First-principles data

| crystal | symmetry | theory | remark | formation energy [eV/atom] | experimental value |
|---|---|---|---|---|---|
| lead hafnate | Pbam, #55 | DFT (PBEsol) | - | -2.6 | - |
| SiGe<sub>5</sub>C<sub>6</sub> | P31m, #157 | WC | doubtful: it includes the strain energy of another functional's geometry | 0.5 | - |
| Rh<sub>3</sub>Hf<sub>3</sub>SiGe<sub>2</sub> | P-6, #174 | r2SCAN meta-GGA | - | -1.0 | - |
| AlSc<sub>3</sub>YN<sub>5</sub> | Cm, #8 | PET-OMat-S (machine-learned potential) | - | -1.7 | - |
| Sn<sub>2</sub>Au<sub>7</sub>RbCs<sub>3</sub> | R3m, #160 | PET-OMat-S (machine-learned potential) | - | -0.4 | - |
| ordered Mg<sub>0.75</sub>Cd<sub>0.125</sub>Zn<sub>0.125</sub>O | P2/m, #10 | MACE-MPA-0 (machine-learned potential) | - | -2.4 | - |
| IrTiBr<sub>6</sub> | C2, #5 | PBE+D3(BJ) | - | -0.9 | - |
| ordered Mg<sub>2.5</sub>Zn<sub>0.5</sub>Al<sub>2</sub>N<sub>4</sub> | P1, #1 | PET-OMAD-S+D3(BJ) (machine-learned potential) | - | -1.0 | - |
| PdSn<sub>3</sub>Cd<sub>4</sub>Li<sub>8</sub> | Pm-3m, #221 | MACE-MPA-0 (machine-learned potential) | - | -0.3 | - |
| niobium tetratelluride | P4/mcc, #124 | DFT (PBE) | - | -0.3 | - |
| rock-salt ZrN | Fm-3m | vdW-DF | doubtful: it includes the strain energy of another functional's geometry | -1.9 | formation enthalpy -364.91 kJ/mol (298 K) |
| InGaAl2O6 | R3 | DFT-LDA | doubtful: it includes the strain energy of another functional's geometry | -2.6 | - |
| AgK<sub>3</sub>Se<sub>2</sub>O<sub>8</sub> | P-3m1, #164 | r2SCAN meta-GGA | doubtful: it includes the strain energy of another functional's geometry | -1.3 | - |
| ZnNa<sub>2</sub>GeO<sub>4</sub> | C222<sub>1</sub>, #20 | SevenNet-0 (machine-learned potential) | - | -1.8 | - |
| Cd<sub>2</sub>SrPSb | P3m1, #156 | vdW-DF-cx | - | -0.6 | - |
| ordered Cd<sub>0.2</sub>Hg<sub>0.2</sub>Zn<sub>0.6</sub>S | R3m, #160 | DFT (PBE) | doubtful: it includes the strain energy of another functional's geometry | -0.6 | - |
| Pd<sub>6</sub>TeSe<sub>5</sub> | R32, #155 | PET-OMat-S (machine-learned potential) | - | -0.3 | - |
| ZnSn<sub>3</sub>O<sub>4</sub> | Pmm2, #25 | MACE-MPA-0+D3(BJ) (machine-learned potential) | - | -1.4 | - |
| MnTaO4 | C2/m | DFT (PBEsol) | - | -2.4 | - |
| ordered InP<sub>0.5</sub>Sb<sub>0.5</sub> | P-4m2, #115 | DFT (PBE) | - | -0.1 | - |
| Si<sub>6</sub>Ge<sub>5</sub>C | P1, #1 | PET-OMat-S (machine-learned potential) | - | 0.1 | - |
| CuNiY<sub>2</sub>Mg | Cmmm, #65 | DFT (PBEsol) | - | -0.3 | - |
| HfWZr4Ti2N8 | I4/mmm | DFT (PBEsol) | doubtful: it includes the strain energy of another functional's geometry | -1.7 | - |
| CdMg2ZnS3Se | Cm | PET-OMAD-S (machine-learned potential) | - | -1.0 | - |